Calculated properties

Within HSE06 ΔSCF on r2SCAN+rVV10 geometries, a C atom (bonded to 3 H and In; C-In 2.16 Å) of intact adsorbed (3-dimethylaminopropyl)dimethylindium on clean amorphous InGaZnO4 surface (coverage = 0.86/nm2) (remark: not checked against measurements; one small patch, and a learned potential made the glass; partly dissociated, with a bond stretched by over 18%; at best metastable, as a reacted form is lower) is found to have a core-level C 1s binding-energy shift (relative to C bonded to 3 H and In in gaseous InMe2(dmp)) of 1.41 eV.
Within PBEsol ΔSCF on r2SCAN+rVV10 geometries, a C atom (in C8H11O2Si; bonded to 3 H and O; one of 2 alike) of the adsorbed product of the step O-H* + SiPh(OMe)3 → O-SiPh(OMe)2* + MeOH on hydroxyl-covered monoclinic HfO2(-111) with OH densities of 2.3 nm⁻² (terminal) and 2.3 nm⁻² (bridging) (coverage = 0.76/nm2) (remark: not checked against measurements; the product may have lower forms) is found to have a core-level C 1s binding-energy shift (relative to C bonded to 3 H and O in gaseous SiPh(OMe)3) of -1.22 eV.
Within PBEsol ΔSCF on r2SCAN+rVV10 geometries, a C atom (in a molecule with no bond to the surface; bonded to O and 2 C; one of 2 alike) of intact adsorbed hexafluoroacetylacetone (enol) on amorphous SiO2 with 4.1 Si-CH3 per nm² (coverage 0.69 per nm²) (remark: not checked against measurements; one small patch, and a learned potential made the glass; at best metastable, as a reacted form is lower) is found to have a C 1s core-electron binding energy (CEBE) shift relative to C attached to O and 2 C in hexafluoroacetylacetone vapor, with heavy neighbors 1.23, 1.43 and 1.54 Å away of -1.43 eV.
A C atom (in C4H12N, which has no bond to the surface; bonded to 2 H, N and C) of reacted BuNH2 (turned into C4H12N (with H from the slab, with no bond to the surface)) on fully oxygen-covered TiN(111), with the O adatoms extending the N sublattice and a third of them carrying H (coverage = 1.08/nm2) was studied in r2SCAN ΔSCF on r2SCAN+rVV10 geometries (remark: not checked against measurements; an idealized termination; other products may be lower; a charge-transfer final state, so the main line may lie higher), where its core-level C 1s binding-energy shift (relative to C bonded to 2 H, N and C in gaseous BuNH2, after adding the adsorbate-free surface's work function) equals 0.36 eV and its final-state (screening) part of the C 1s shift (relative to C bonded to 2 H, N and C in gaseous BuNH2, after adding the adsorbate-free surface's work function) equals -1.59 eV.
Within HSE06 ΔSCF on r2SCAN+rVV10 geometries, a C atom (in C2H6Ga; bonded to 3 H and Ga; one of 2 alike) of reacted GaMe3 (split into C2H6ClGa (with Cl from the slab, with no bond to the surface) and CH3 (on Si)) on silicon (100) surface in the 2×1 reconstruction with one chlorine atom bonded to each dimer atom (coverage = 0.85/nm2) (remark: not checked against measurements; other products may be lower) is found to have a shift in carbon 1s binding energy from that of carbon bonded to 3 H and Ga in trimethylgallium vapour of -0.36 eV.
Within RPBE ΔSCF on r2SCAN+rVV10 geometries, a C atom (in C2H5S; bonded to 2 H, C and S) of reacted EtSH (split into C2H5S (on Ru) and H (on Ru)) on pristine RuAl (110) facet (coverage = 1.00/nm2) (remark: not checked against measurements; other products may be lower) is found to have a core-level C 1s binding-energy shift (relative to C bonded to 2 H, C and S in gaseous EtSH, after adding the adsorbate-free surface's work function) of -2.37 eV.
Within r2SCAN ΔSCF on r2SCAN+rVV10 geometries, a C atom (bonded to 3 H and In; one of 2 alike) of intact adsorbed InMe3 on bare β-Si3N4(0001) (coverage 0.67 per nm²) (remark: not checked against measurements; the surface is metastable, as it has a lower form; partly dissociated, with a bond stretched by over 18%; at best metastable, as a reacted form is lower) is found to have a C 1s binding energy shift with respect to C bound to 3 H and one In in gaseous trimethylindium of 0.07 eV, an initial-state part of the C 1s shift (relative to C bonded to 3 H and In in gaseous InMe3) of 1.28 eV and a final-state (screening) part of the C 1s shift (relative to C bonded to 3 H and In in gaseous InMe3) of -1.21 eV.
A C atom (in C3H10AlN; bonded to 3 H and N; one of 3 alike) of reacted AlH3(NMe3) (split into C3H11AlN (on Co and Si) and H (on Co)) on clean Si-Co-Si trilayer-terminated CoSi2(111) (coverage = 0.91/nm2) was studied in r2SCAN ΔSCF on r2SCAN+rVV10 geometries (remark: not checked against measurements; other products may be lower; the hole is probably overscreened in this small cell), where its core-level C 1s binding-energy shift (relative to C bonded to 3 H and N in gaseous AlH3(NMe3), after adding the adsorbate-free surface's work function) equals -0.07 eV and its final-state (screening) part of the C 1s shift (relative to C bonded to 3 H and N in gaseous AlH3(NMe3), after adding the adsorbate-free surface's work function) equals -1.67 eV.
Within RPBE ΔSCF on r2SCAN+rVV10 geometries, a C atom (in C2H6N; bonded to 3 H and N; C-N 1.47 Å) of the adsorbed product of the step SiMe3(NMe2) → SiMe3* + NMe2* on O-precovered Ru(0001) (0.25 ML, hcp sites, 2×2) (coverage = 0.99/nm2) (remark: not checked against measurements; the product may have lower forms) is found to have a shift in carbon 1s binding energy, after adding the work function of the surface without adsorbate, from that of C bonded to 3 H and one N in N,N-dimethyltrimethylsilylamine vapour of -0.90 eV.
A C atom (in a molecule with no bond to the surface; bonded to 2 C and N) of intact adsorbed aniline on hydroxylated α-Al2O3(0001), with 15.3 bridging OH per nm² (coverage 0.73 per nm²) was studied in r2SCAN ΔSCF on r2SCAN+rVV10 geometries (remark: not checked against measurements), where its ΔEB(C 1s) relative to C bound to N and 2 C in aniline(g) equals -0.60 eV, its initial-state part of the C 1s shift (relative to C bonded to N and 2 C in gaseous aniline) equals 0.25 eV and its final-state (screening) part of the C 1s shift (relative to C bonded to N and 2 C in gaseous aniline) equals -0.85 eV.
Within RPBE ΔSCF on r2SCAN+rVV10 geometries, a C atom (in C2H6N; bonded to 3 H and N; one of 2 alike) of reacted Sn(NMe2)4 (split into C6H18N3Sn (on Ir) and C2H6N (on Ir)) on bare Ir(111) (coverage 0.98 per nm²) (remark: not checked against measurements; other products may be lower) is found to have a ΔBE(C 1s) relative to C bound to 3 H and N in TDMASn vapor after adding the pre-adsorption work function φ of -0.54 eV.
A B_{i} center in 4H-SiC (4H polytype, charge +3, atom: C with 1 B at 1.74 Å and 4 Si at 1.93 to 2.05 Å, 1.7 Å from the defect) was studied in r2SCAN ΔSCF (remark: such values missed their lab check), where its C 1s binding energy shift with respect to the corresponding site in the pristine bulk equals 2.19 eV, its C 1s binding energy minus its site-averaged value in the defect-free lattice equals 2.22 eV, its C 1s initial-state CLS vs. the equivalent site in defect-free bulk equals 2.30 eV and its final-state relaxation contribution to the C 1s BE shift from the perfect-lattice value at the same site equals -0.11 eV.
Within PBEsol ΔSCF on r2SCAN+rVV10 geometries, a C atom (bonded to H, 2 C and Ru, and to Mo of the surface; C-C 1.52 to 1.53 Å, C-Ru 2.12 Å, C-surface Mo 2.29 Å; one of 2 alike) of intact adsorbed (benzene)(1,3-cyclohexadiene)ruthenium on adsorbate-free Mo(110) (coverage = 0.89/nm2) (remark: not checked against measurements; partly dissociated, with a bond stretched by over 18%) is found to have a core-level C 1s binding-energy shift (relative to C bonded to H, 2 C and Ru in gaseous Ru(C6H6)(chd), 1.43, 1.52 and 2.16 Å from its heavy neighbours, after adding the adsorbate-free surface's work function) of -0.19 eV.
A C atom (bonded to 3 Si at 1.78 to 1.79 Å; 0.0 Å from the defect's centre; 0.9 Å into the 4H-SiC from the interface at the C face (000-1) of 4H-SiC) at a C dangling bond (backed by three Si) (charge -1; 0.9 Å into the 4H-SiC from the interface at the C face (000-1) of 4H-SiC) in a stack of SiO2 on the polar faces of 4H-SiC (model 4) was studied in PBEsol ΔSCF on HSE06 geometries (remark: atoms' shifts narrowly missed their lab check; one small model of the interface), where its C 1s core-level shift relative to the same atom in the defect-free structure equals -2.15 eV, its ΔEB^initial(C 1s) vs. the same atom without the defect equals -1.69 eV and its core-hole screening contribution to the C 1s shift with respect to the same atom in the absence of the defect equals -0.46 eV.